First-principles data

We ran HSE on SrCs₃SiS₄I [C2/c] and found that its calculated band gap is 4.14 eV.
We ran DD-RSH-CAM with spin-orbit coupling on Ca2PbS3 [P-3m1] and found that its calculated band gap is 1.95 eV.
When PdNa₂S₂ [Cmc2₁] is calculated with r²SCAN, the net magnetic moment is 0.00 μB/atom.
When BaNa₂O(113) surface [P4/nmm] is calculated with r²SCAN, the work function is 2.31 eV.